First-principles data

## TeCl4 (C2/c)
HSEsol results
ΔH_f: -0.6 eV per atom
measured: formation enthalpy = -0.6716 eV/atom (298 K)

## Be2SiO4 (R-3)
B3LYP results
ΔH_f: -3.1 eV per atom
measured: formation enthalpy = -2145.6 kJ/mol (298 K)

## geikielite (MgTiO3)
MACE-MPA-0 (a learned potential that was trained on PBE), at its own relaxed structure and not DFT's results
ΔH_f: -2.9 eV per atom
measured: formation enthalpy = -1573 kJ/mol (geikielite, rhombohedral, 298 K)

## rutile ZnF2 (P42/mnm)
DFT-r2SCAN results
ΔH_f: -2.6 eV per atom
measured: formation enthalpy = -764.4 kJ/mol, or -2.641 eV/atom (298 K, fluorine bomb calorimetry)

## LuNi2B2C (I4/mmm)
r2SCAN0 results
ΔH_f: -0.5 eV per atom

## kyawthuite (BiSbO4) (C2/c)
PBE0 results
ΔH_f: -1.4 eV per atom

## Cu3N (Pm-3m)
DFT (LDA) results
lattice parameter a: 3.721 Å
measured: a = 3.819 Å (anti-ReO3 type, 300 K)

## Sr2ZnSn2OS6 (P-421m)
r2SCANh results
mean atomic volume: 25 Å³/atom